GGA-PBEsol run on Cr₄Mg₂CAs (space group P-3m1, no. 164) finished: elastic stiffness coefficient c13 = 71.72 GPa, elastic stiffness coefficient c33 = 258.7 GPa, elastic stiffness coefficient c44 = 75.54 GPa, highest spin magnetic moment among all atomic sites = 0.201 Bohr magnetons, VRH Poisson's ratio = 0.240, polycrystalline P-wave velocity = 6.702 km s⁻¹
GGA-PBEsol run on TlGa₂ (space group I4/mmm, no. 139) finished: elastic stiffness coefficient c13 = 44.23 GPa, elastic stiffness coefficient c33 = 55.51 GPa, elastic stiffness coefficient c44 = 9.58 GPa, VRH Poisson's ratio = 0.442
GGA-PBEsol run on NaRuS₂ (space group P-3m1, no. 164) finished: elastic stiffness coefficient c13 = 39.26 GPa, elastic stiffness coefficient c33 = 101.2 GPa, elastic stiffness coefficient c44 = 29.07 GPa, VRH Poisson's ratio = 0.315, polycrystalline P-wave velocity = 5.055 km s⁻¹, transverse acoustic velocity vT in polycrystalline form = 2.627 km s⁻¹
r²SCAN run on Fe₂Co₅Ni (space group I4/mmm, no. 139) finished: elastic stiffness coefficient c13 = 174.6 GPa, elastic stiffness coefficient c33 = 246.8 GPa, elastic stiffness coefficient c44 = 142.9 GPa, highest spin magnetic moment among all atomic sites = 2.956 Bohr magnetons, orbital magnetic moment of the most magnetic element = 0.051 Bohr magnetons, VRH Poisson's ratio = 0.320
GGA-PBEsol run on NbZn₂In (space group P4/mmm, no. 123) finished: elastic stiffness coefficient c13 = 80.57 GPa, elastic stiffness coefficient c33 = 205.2 GPa, elastic stiffness coefficient c44 = 82.23 GPa, VRH Poisson's ratio = 0.253, polycrystalline P-wave velocity = 5.167 km s⁻¹, transverse acoustic velocity vT in polycrystalline form = 2.971 km s⁻¹
HISS+SOC run on SrTaNO₂ (space group P4mm, no. 99) finished: elastic stiffness coefficient c13 = 109.6 GPa, elastic stiffness coefficient c33 = 135.2 GPa, elastic stiffness coefficient c44 = 106.0 GPa, VRH Poisson's ratio = 0.243, polycrystalline P-wave velocity = 5.959 km s⁻¹, transverse acoustic velocity vT in polycrystalline form = 3.472 km s⁻¹
AM05 run on NiAs-type NbS finished: elastic stiffness coefficient c13 = 150.4 GPa, elastic stiffness coefficient c33 = 389.4 GPa, elastic stiffness coefficient c44 = 192.9 GPa, VRH Poisson's ratio = 0.269, polycrystalline P-wave velocity = 7.187 km s⁻¹, transverse acoustic velocity vT in polycrystalline form = 4.040 km s⁻¹
GGA-PBEsol run on Cs₂SnCl₂At₂ (space group I4/mmm, no. 139) finished: elastic stiffness coefficient c13 = 4.51 GPa, elastic stiffness coefficient c33 = 24.91 GPa, elastic stiffness coefficient c44 = 0.65 GPa, VRH Poisson's ratio = 0.365